| Compound | Symmetry | System | experiment | Theory | Remark | Result |
|---|---|---|---|---|---|---|
| rhombohedral antimony triiodide | R-3 | +3% biaxial strain parallel to (0001) | unstrained SbI3 (R-3): band gap 2.3 eV | HSE06@PBE | - | computed band gap 2.52 eV |
| Ge2SiN4 | Pm | - | - | DFT (PBE) | doubtful: it includes the strain energy of another functional's geometry | energy of formation -0.30 eV/atom |